We ran PBEsol on polar orthorhombic (Pca21) Hf0.5Zr0.5O2 with Sn on 6.25% of the cation sites and uncompensated vacancies on 1.56% of the O sites (stress-free, one quasi-random Hf15Zr15Sn2O63 cell, uniform polarization reversal with the polar and spacer layers swapping roles) (remark: the same calculation in r2SCAN+rVV10 missed its lab check; another path to the same state is lower; real films switch at far lower fields) and found that its intrinsic Ec from the steepest slope of the path (forward) is 13.9 MV/cm and its intrinsic coercive field from the maximum slope of the switching path, backward is 12.3 MV/cm.